Computed values

Crystal  Symmetry  System  Functional  Result
InNSc₂  R3̄m  -  r2SCAN meta-GGA  N(EF) 0.51 per eV per atom
O₄PuZn  Pnc2  -  r2SCAN+U  spontaneous magnetization 0.30 T
PtTa₂Ti₂  I4/mmm  -  r2SCAN meta-GGA  Ti 3d electron count per atom (filled states) 2.8; barycentre of the filled part of the Ti 3d band referenced to the Fermi energy -1.71 eV; Ta 5d electron count per atom (filled states) 4.1; barycentre of the filled part of the Ta 5d band referenced to the Fermi energy -1.70 eV; Pt 5d electron count per atom (filled states) 8.9; barycentre of the filled part of the Pt 5d band referenced to the Fermi energy -4.04 eV
Ir₂La₅O₁₂  C2/m  -  r2SCAN meta-GGA  hole effective mass along [010] 2.1 m_0; a-axis hole effective mass 12 m_0; hole effective mass mh* normal to the (001) plane 42 m_0
In₂IrLa₄  C2/m  -  r2SCAN meta-GGA  elastic shear modulus 14.8 GPa; elastic modulus 40.1 GPa; transverse contraction ratio 0.35; mass density 7.30 g/cm^3; B 43.3 GPa; Ranganathan–Ostoja-Starzewski anisotropy index 1.1
Ba₄CrO₁₂Sn₃  Im3̄m  -  r2SCAN+U  band-gap shift per unit pressure 6.5 meV/GPa; calculated volumetric deformation potential of the energy gap -1.05 eV; normalized volume derivative of the magnetic moment, (V/M)(dM/dV) 0.79; B 162 GPa
PtRh₂Sb  Immm  -  r2SCAN meta-GGA  Rh 4d electron count per atom (filled states) 8.4; barycentre of the filled part of the Rh 4d band referenced to the Fermi energy -2.62 eV; Pt 5d electron count per atom (filled states) 9.1; barycentre of the filled part of the Pt 5d band referenced to the Fermi energy -3.33 eV; Sb 5s electron count per atom (filled states) 1.5; barycentre of the filled part of the Sb 5s band referenced to the Fermi energy -10.90 eV
CrS₃Sb  Pnma  121Sb Mössbauer parameters  r2SCAN+rVV10  Sb IS vs. InSb -5.72 mm/s; eQV_zz(Sb) 8.97 mm/s; Vzz at the Sb nucleus -20.5 ×10²¹ V/m²; Sb-site field-gradient asymmetry parameter 0.13
NZr₂  P4₂/mnm  -  r2SCAN meta-GGA  imaginary dielectric function ε2 (interband only) at 3 eV 13; imaginary dielectric function ε2 (interband only) at 5 eV 7.8
GaInS₂Te₂Zn  P1  -  HSE06 hybrid DFT  calculated energy gap 2.1 eV
PtScZn₂  Fm3̄m  -  r2SCAN meta-GGA  bare Drude plasma energy 5.36 eV; energy of the lowest plasmon mode 15.02 eV; αs (opaque sample) 46 %; fraction of daylight transmitted by a 10-nm-thick film 27 %; average interband ε₂ between 800 and 2500 nm 10
InGa4Bi  P6/mmm  -  r2SCAN meta-GGA  magnitude of e²qQ/h at the Ga site 38.9 MHz; max. NQR freq. (Ga) 19.4 MHz; Vzz at the Bi nucleus 4.54 ×10²¹ V/m²; Bi-site field-gradient asymmetry parameter 0.00; magnitude of e²qQ/h at the Bi site 46.3 MHz; max. NQR freq. (Bi) 7.72 MHz
NiPtRu₂  Pmm2  -  r2SCAN meta-GGA  bandgap calculated with spin–orbit coupling (SOC) 0.00 eV
HfNi6Al  P4/mmm  -  r2SCAN meta-GGA  Vzz at the Hf nucleus 2.41 ×10²¹ V/m²; Hf-site field-gradient asymmetry parameter 0.00; magnitude of e²qQ/h at the Hf site 197 MHz; max. NQR freq. (Hf) 42.1 MHz; Vzz at the Al nucleus -0.16 ×10²¹ V/m²; Al-site field-gradient asymmetry parameter 0.00
C₈H₁₀N₄Se₂  C2/c  -  r2SCAN+rVV10  Bader partial charge averaged over C sites 0.49 e; Bader partial charge averaged over H sites 0.09 e; Bader partial charge averaged over N sites -1.28 e; Bader partial charge averaged over Se sites 0.18 e
Ba₂Ga₅Pt₃  Ibam  -  r2SCAN meta-GGA  average atomic basin volume of barium from Bader analysis 24.1 Å^3; average atomic basin volume of platinum from Bader analysis 25.8 Å^3; average atomic basin volume of gallium from Bader analysis 17.0 Å^3
LaMg2Ni2  I4/mmm  -  r2SCAN meta-GGA  La 5d PDOS at EF (states/eV/La atom) 0.84; La 4f PDOS at EF (states/eV/La atom) 0.081; Ni 3d PDOS at EF (states/eV/Ni atom) 0.45
AmBrCl  Pnma  -  r2SCAN+rVV10  width of the fully spin-polarized energy window below the VBM 3.49 eV; E_CBM(opposite spin) − E_CBM 0.49 eV
Ag₅Au₁₂Ba₂  R3̄m  -  r2SCAN meta-GGA  perceptual lightness L* 87; CIE a* -3; b* value 24; chroma (C*ab) 24
C₁₆H₂₈N₂O₅S  P1  -  r2SCAN+rVV10 shifted to the HSE06 gap  589 nm refractive index along an indicatrix axis inclined at 44° to a 1.59; refractive index at 589 nm at 29° to the c axis 1.61; 589 nm refractive index along an indicatrix axis inclined at 56° to a 1.64
TaW₇  R3̄m  -  r2SCAN meta-GGA  worst-axis resistivity scaling figure of merit ρ0 × λ 12.1 ×10⁻¹⁶ Ω m²
Tl2InAt3  Immm  -  r2SCAN+rVV10  Bader partial charge averaged over Tl sites 0.51 e; Bader partial charge averaged over In sites 0.56 e; Bader partial charge averaged over At sites -0.53 e
MnTe₈Ti₄  R3̄m  -  HSE06 hybrid DFT  calculated energy gap 0.0 eV
Cu2NiV3(PO4)6  P1  -  r2SCAN+U  average atomic basin volume of copper from Bader analysis 10.5 Å^3; average atomic basin volume of nickel from Bader analysis 8.4 Å^3; average atomic basin volume of vanadium from Bader analysis 6.8 Å^3; average atomic basin volume of phosphorus from Bader analysis 2.8 Å^3; average atomic basin volume of oxygen from Bader analysis 14.7 Å^3
AsCuRa  P6₃/mmc  -  r2SCAN+rVV10  Cu–As nearest-neighbor distance 2.52 Å; Ra–Cu nearest-neighbor distance 3.47 Å
Ga₂GeSrZn  Imm2  -  r2SCAN meta-GGA  real part of the dielectric function at 633 nm 7.2; imaginary part of the dielectric constant at a wavelength of 633 nm 25
YRh2Cu3  P6/mmm  -  r2SCAN meta-GGA  Y 4d electron count per atom (filled states) 1.9; barycentre of the filled part of the Y 4d band referenced to the Fermi energy -2.90 eV; Rh 4d electron count per atom (filled states) 8.5; barycentre of the filled part of the Rh 4d band referenced to the Fermi energy -2.30 eV; Cu 3d electron count per atom (filled states) 9.7; barycentre of the filled part of the Cu 3d band referenced to the Fermi energy -2.87 eV
NiAsSe  P213  -  HSE06 hybrid DFT  calculated energy gap 0.0 eV
HfIrPtZn  I4̄m2  -  r2SCAN meta-GGA  perceptual lightness L* 77; CIE a* 2; b* value 2; chroma (C*ab) 3
Rb₂Se₄SrU  P2/m  -  r2SCAN+rVV10 shifted to the HSE06 gap  long-wavelength refractive index 2.10; ε∞ 4.39; n at 589 nm 2.19; long-wavelength birefringence 0.127; double refraction for 589 nm light 0.181; photon energy hν at the 1 per micron onset of direct absorption 2.78 eV
Ca₈InZn₂  Imm2  -  r2SCAN meta-GGA  spontaneous magnetization 0.033 T; electron spin polarisation at εF -63 %
H₅K  Imm2  -  r2SCAN meta-GGA  c-axis hole effective mass 0.86 m_0; a-axis hole effective mass 1.1 m_0; hole effective mass along [010] 3.8 m_0